Simulation summary

ordered SnS$_{1.5}$Se$_{0.5}$ (space group P-1) | r2SCAN+rVV10 (remark: doubtful: differences from other cells or methods may come from unequal k-meshes, smearings or other settings) | m$_h$* (harmonic average over directions) 0.669 m₀
CdInSbS (space group R3m) | HSE (remark: doubtful: the gap is so narrow that the bands may be inverted) | m$_h$* (harmonic average over directions) 0.111 m₀
YAc$_3$Cs$_4$Te$_8$ (space group C2/m) | r²SCAN | m$_h$* (harmonic average over directions) 0.655 m₀ | mixing energy relative to CsAcTe$_2$ and CsYTe$_2$ in the P63/mmc structure 12.24 meV atom⁻¹
Sb$_2$STe$_2$ (space group R-3m) | r2SCAN+rVV10 (remark: doubtful: the gap is so narrow that the bands may be inverted) | m$_h$* (harmonic average over directions) 0.102 m₀
Ga$_2$PbO$_4$ (space group Fd-3m) | r²SCAN | m$_h$* (harmonic average over directions) 1.555 m₀
InAl3P2Sb2 (space group Cm) | GGA-PBEsol (remark: doubtful: the gap is so narrow that the bands may be inverted) | m$_h$* (harmonic average over directions) 0.185 m₀
K2PbSSe (space group P21/m) | optB88-vdW | m$_h$* (harmonic average over directions) 0.870 m₀
ZrSnO$_3$ (space group R-3), 2D form, 2 layers | r²SCAN | m$_h$* (harmonic average over directions) 0.753 m₀
Cd$_2$MgS$_2$Te (space group P3m1) | r2SCAN+D4+SOC | m$_h$* (harmonic average over directions) 0.254 m₀
HfIn$_2$Se$_3$ (space group P2$_1$/m) | r2SCAN+rVV10 | m$_h$* (harmonic average over directions) 0.256 m₀
K$_2$CsAt$_3$ (space group P-3m1) | GGA-PBEsol | m$_h$* (harmonic average over directions) 0.958 m₀ | Voigt–Reuss–Hill shear modulus 4.75 GPa | aggregate Young's modulus Y (VRH) 12.36 GPa | elastic modulus C$_{11}$ 16.17 GPa | elastic modulus C$_{12}$ 5.71 GPa
Sn$_4$Zn$_4$AsP$_5$Sb$_2$ (space group P1) | HLE16 | m$_h$* (harmonic average over directions) 0.149 m₀
TaScCaBaO$_6$ (space group F-43m) | r²SCAN (remark: doubtful) | m$_h$* (harmonic average over directions) 1.319 m₀
Zn4SiGeO8 (space group I-4) | WC | m$_h$* (harmonic average over directions) 3.184 m₀
Be$_2$Si$_2$As$_3$P (space group Pm) | HSE (remark: doubtful) | m$_h$* (harmonic average over directions) 0.423 m₀
CaSnZnCdO4 (space group Pm) | LDA | m$_h$* (harmonic average over directions) 1.198 m₀
InBi$_3$Te$_6$ (space group Cmc2$_1$) | GGA-PBEsol (remark: doubtful: the gap is so narrow that the bands may be inverted) | m$_h$* (harmonic average over directions) 0.331 m₀
Sc5CuSe8 (space group F-43m) | GGA-PBEsol | m$_h$* (harmonic average over directions) 0.669 m₀
Zn4P2BrCl (space group I-4) | PBEsol+D3(BJ) | m$_h$* (harmonic average over directions) 0.709 m₀ | mixing energy relative to Zn$_2$PBr and Zn$_2$PCl in the I-42d structure 2.837 meV atom⁻¹
TlRuF$_6$ (space group R-3m) | LDA | m$_h$* (harmonic average over directions) 2.535 m₀ | highest spin moment of any atom 1.919 μB
Bi$_2$Cu$_2$O$_2$SSe (space group P4mm) | rVV10 (remark: doubtful) | m$_h$* (harmonic average over directions) 0.675 m₀
Bi$_3$Zn$_4$Sr$_4$AsF$_4$ (space group I4mm) | r²SCAN (remark: doubtful: the gap is so narrow that the bands may be inverted) | m$_h$* (harmonic average over directions) 0.257 m₀
BaSrCuSi2O7 (space group P21) | r2SCAN+D4 (remark: doubtful) | m$_h$* (harmonic average over directions) 2.306 m₀
Sb$_2$H$_8$IBr (space group P4mm) | r2SCAN+D3(BJ) | m$_h$* (harmonic average over directions) 0.611 m₀ | Voigt–Reuss–Hill shear modulus 8.94 GPa | aggregate Young's modulus Y (VRH) 22.94 GPa | mixing energy relative to SbH$_4$Br and SbH$_4$I in the P4/nmm structure 5.408 meV atom⁻¹ | Poisson's ratio (Voigt–Reuss–Hill average) 0.282
InRhNbNa (space group F-43m) | GGA-PBEsol (remark: doubtful) | m$_h$* (harmonic average over directions) 0.348 m₀
InSbSSe$_2$ (space group P3m1), 2D form, 1 layer | rVV10 | m$_h$* (harmonic average over directions) 0.409 m₀
SnCs$_2$Cl$_6$ (space group P-3m1) | LDA (remark: doubtful) | m$_h$* (harmonic average over directions) 3.571 m₀
Mn$_2$CdBr$_6$ (space group P-31m) | HISS (remark: doubtful) | m$_h$* (harmonic average over directions) 0.861 m₀
InCdLiSe$_3$ (space group Cm) | vdW-DF-C09 (remark: doubtful) | m$_h$* (harmonic average over directions) 0.390 m₀
RhLiKF$_6$ (space group P312) | r²SCAN (remark: doubtful) | m$_h$* (harmonic average over directions) 7.464 m₀
CrLaCl$_5$F (space group I4mm) | r²SCAN (remark: doubtful) | m$_h$* (harmonic average over directions) 3.632 m₀
InScZn$_2$K$_2$Cl$_{12}$ (space group C2) | r²SCAN (remark: doubtful) | m$_h$* (harmonic average over directions) 4.752 m₀